TiZr3 [Pmm2] by SOGGA -> ΔHf 0.04 eV atom⁻¹
α-aluminum fluoride by LDA -> ΔHf -3.79 eV atom⁻¹; vs measured: formation enthalpy -1504 kJ/mol (298 K)
InSb3Se3Te3 [Pm] by r2SCAN+rVV10 -> ΔHf -0.27 eV atom⁻¹
Mg3SnTe4 [P4/mmm] by r2SCAN -> ΔHf -0.78 eV atom⁻¹
NaLaSSe [R3m] by HSE06 -> ΔHf -2.00 eV atom⁻¹
SnC7 [P-43m] by RPA@r2SCAN -> ΔHf 1.30 eV atom⁻¹
TiVC [R-3m] by PBEsol -> ΔHf -0.59 eV atom⁻¹
Ta2NbMoS8 [Pmm2] by rVV10 -> ΔHf -1.10 eV atom⁻¹
Ba4SbBr5 [Immm] by PBEsol -> ΔHf -2.06 eV atom⁻¹
Ga6PNSb4 [C222] by r2SCAN -> ΔHf -0.11 eV atom⁻¹
InGa3Sb2As2 [Pmm2] by LDA -> ΔHf -0.19 eV atom⁻¹
MgTl2SeSTe2 [P1] by r2SCAN -> ΔHf -0.48 eV atom⁻¹
Au2SnS3 [Cc] by vdW-DF3-opt1 -> ΔHf -0.16 eV atom⁻¹
SnZrS2Te2 [Cm] by HSE06+D3(BJ) -> ΔHf -0.85 eV atom⁻¹
Ga7P2Bi3Sb2 [R3m] by r2SCAN -> ΔHf -0.13 eV atom⁻¹
CsPb2F5 [I4/mmm] by optB86b-vdW (remark: doubtful: it includes the strain energy of another functional's geometry) -> ΔHf -2.57 eV atom⁻¹